We ran RPBE//rev-vdW-DF2 on the reaction IrF6* → IrF5* + F* on Ir(111) precovered with 9.7 F per nm² (1.03 nm² cell) and found that its activation energy from the adsorbed reactant is 0.72 eV, its saddle-point energy with respect to the gaseous reactant is 0.11 eV and its change in apparent activation energy relative to the clean surface, both measured from the gas phase is 0.84 eV.
When the reaction tmm* → CH2C(CH)CH2* + H* on Ru(10-11) (tmm: trimethylenemethane) is calculated with rev-vdW-DF2 (remark: this method missed its lab check), the activation energy from the adsorbed reactant is 0.47 eV.
We ran optB88-vdW//rev-vdW-DF2 on Mo(C$_{6}$H$_{6}$)(NH$_{2}$)* → Mo(C$_{6}$H$_{6}$)* + NH$_{2}$* on the Mo/N-terminated β-Mo$_{2}$N(001) surface (remark: the same calculation in rev-vdW-DF2 missed its lab check) and found that its activation energy from the adsorbed reactant is 0.68 eV.
When the reaction Ti(N(CH3)2)2* → Ti(CH3NCH2)(N(CH3)2)* + H* on Al-terminated Al3Ti(110) is calculated with RPBE//rev-vdW-DF2 (remark: the barrier may be too low, as DFT didn't follow the whole path), the activation energy from the adsorbed reactant is 0.56 eV.
When the reaction cyclo[CH(SiI3)CHCHCHCH]* → cyclo[CH(SiI2)CHCHCHCH]* + I* on Si-terminated Mo3Si(110) is calculated with rev-vdW-DF2 (remark: this method missed its lab check), the activation energy from the adsorbed reactant is 0.42 eV and the saddle-point energy with respect to the gaseous reactant is -1.94 eV.
We ran rev-vdW-DF2 on the surface reaction Al(CH$_{3}$)$_{2}$Cl_ads → Al(CH$_{3}$)Cl_ads + CH$_{3}$_ads over Mo(321) (remark: this method missed its lab check; a lower path, on which other bonds change too, may exist; it probably has a faster way to split; further bonds break past the saddle) and found that its activation energy from the adsorbed reactant is 0.29 eV and its saddle-point energy with respect to the gaseous reactant is -2.45 eV.
When SiFN(CH$_{3}$)$_{2}$(ads) → N(CH$_{3}$)$_{2}$(ads) + SiF(ads) on C49-TiSi$_{2}$(021) (Si termination, a < c < b) is calculated with rev-vdW-DF2 (remark: this method missed its lab check), the activation energy from the adsorbed reactant is 0.24 eV.
We ran r²SCAN+rVV10//rev-vdW-DF2 on the reaction RuO3* → RuO2* + O* on Al-terminated RuAl(100) (remark: the same calculation in rev-vdW-DF2 missed its lab check) and found that its activation energy from the adsorbed reactant is 0.31 eV and its saddle-point energy with respect to the gaseous reactant is -6.59 eV.
When the reaction CH2NC* → CH2* + CN* on Ni/Si-terminated NiSi(010) (axes b < a < c) is calculated with rev-vdW-DF2 (remark: this method missed its lab check), the activation energy from the adsorbed reactant is 1.12 eV.
We ran optB88-vdW//rev-vdW-DF2 on the reaction CHNH2* → CHNH* + H* on Al-terminated γ-TiAl(110) (remark: the same calculation in rev-vdW-DF2 missed its lab check) and found that its activation energy from the adsorbed reactant is 0.86 eV.
We ran RPBE//rev-vdW-DF2 on the elementary step CH$_{3}$CO* + * → CH$_{2}$CO* + H* on Rh(111) and found that its activation energy from the adsorbed reactant is 1.00 eV.
When the reaction TiI* → Ti* + I* on Si-terminated TiSi(210) (axes b < c < a) is calculated with optB88-vdW//rev-vdW-DF2 (remark: the same calculation in rev-vdW-DF2 missed its lab check; the top lies below the separated reactants or products), the activation energy from the adsorbed reactant is 0.96 eV.
We ran r²SCAN+rVV10//rev-vdW-DF2 on bond cleavage in adsorbed AlH(N(CH$_{3}$)$_{2}$) yielding the adsorbates AlH and N(CH$_{3}$)$_{2}$ on aluminum-terminated Al$_{3}$Ta(110) (remark: the same calculation in rev-vdW-DF2 missed its lab check) and found that its activation energy from the adsorbed reactant is 1.07 eV.
We ran optB88-vdW//rev-vdW-DF2 on the surface reaction CH$_{3}$NH_ads → CH$_{3}$_ads + NH_ads over W(110) (remark: the same calculation in rev-vdW-DF2 missed its lab check) and found that its activation energy from the adsorbed reactant is 1.31 eV.
When the reaction AlCpI* → AlI* + (Cp)* on Al/Ir-terminated IrAl(110) is calculated with optB88-vdW//rev-vdW-DF2 (remark: the same calculation in rev-vdW-DF2 missed its lab check; DFT didn't follow the whole path), the activation energy from the adsorbed reactant is 0.81 eV.
When cyclo[CH$_{2}$CH$_{2}$CH$_{2}$CH$_{2}$CHCH]_ads → cyclo[CH$_{2}$CH$_{2}$CH$_{2}$CHCHCH]_ads + H_ads at the N/Ti-terminated TiN(100) surface is calculated with r²SCAN+rVV10//rev-vdW-DF2 (remark: the same calculation in rev-vdW-DF2 missed its lab check), the activation energy from the adsorbed reactant is 1.21 eV and the saddle-point energy with respect to the gaseous reactant is 0.41 eV.
We ran rev-vdW-DF2 on the reaction Ta(N(CH3)2)3(NH2)* → Ta(HN(CH3)2)(N(CH3)2)2(NH)* on N-terminated ε-TaN(10-11) (remark: this method missed its lab check) and found that its activation energy from the adsorbed reactant is 1.86 eV.
When the reaction CH2* → CH* + H* on Si-terminated ZrSi2(021) (axes c < a < b) is calculated with RPBE//rev-vdW-DF2, the activation energy from the adsorbed reactant is 0.88 eV.
When the reaction Cu(CF3C(O)CC(CF3)O)(cod)* → Cu(cod)* + CF3C(O)CC(CF3)O* on Al-terminated θ-CuAl2(001) (cod: 1,5-cyclooctadiene) is calculated with rev-vdW-DF2 (remark: this method missed its lab check; the barrier may be far too high, as the path may not begin at the reactant's lowest pose), the activation energy from the adsorbed reactant is 0.49 eV.
When CH$_{3}$F(ads) → CH$_{3}$(ads) + F(ads) on Si-terminated NiSi$_{2}$(111) is calculated with RPBE//rev-vdW-DF2 (remark: a structure isn't fully relaxed), the activation energy from the adsorbed reactant is 0.81 eV and the saddle-point energy with respect to the gaseous reactant is 0.88 eV.
We ran r²SCAN+rVV10//rev-vdW-DF2 on the reaction Ni(EtCp)* → Ni(cyclo[C(CHCH3)CHCHCHCH])* + H* on Al/Ni-terminated NiAl(110) (remark: the same calculation in rev-vdW-DF2 missed its lab check) and found that its activation energy from the adsorbed reactant is 1.07 eV.
We ran r²SCAN+rVV10//rev-vdW-DF2 on the elementary step CH$_{3}$C(CH$_{2}$)N* + * → CH$_{3}$C(CH)N* + H* on Co(0001) (remark: the same calculation in rev-vdW-DF2 missed its lab check) and found that its activation energy from the adsorbed reactant is 0.71 eV.
When the reaction SiI2N(C(CH3)(NCH3))(CH3)* → Me-amd* + SiI2* on Si-terminated CoSi2(111) (Me-amd: N,N'-dimethylacetamidinate) is calculated with optB88-vdW//rev-vdW-DF2 (remark: the same calculation in rev-vdW-DF2 missed its lab check), the activation energy from the adsorbed reactant is 0.72 eV.
We ran rev-vdW-DF2 on the CCCCC* fragmentation step giving CCC* + C2* on a RhAl(110) slab with an Al/Rh mixed termination (remark: this method missed its lab check) and found that its activation energy from the adsorbed reactant is 1.75 eV.
We ran rev-vdW-DF2 on decomposition of adsorbed CCCCC to adsorbed CCCC and adsorbed atomic carbon on Al/Co-terminated CoAl(110) (remark: this method missed its lab check) and found that its activation energy from the adsorbed reactant is 1.44 eV.
When MoO$_{2}$Cl$_{2}$* dissociation to MoOCl$_{2}$* + O* over O-precovered (7.3 nm⁻²), Si-terminated tetragonal MoSi$_{2}$(112) (slab cell with a surface area of 1.24 nm²) is calculated with optB88-vdW//rev-vdW-DF2 (remark: the same calculation in rev-vdW-DF2 missed its lab check on clean surfaces' barriers; the surface itself rearranges; an adsorbed state may be short-lived; it may split as it lands; the layer has a lower arrangement that the search missed; may include a further rebuilding of the surface; only an estimate, as no saddle converged), the activation energy from the adsorbed reactant is 0.19 eV.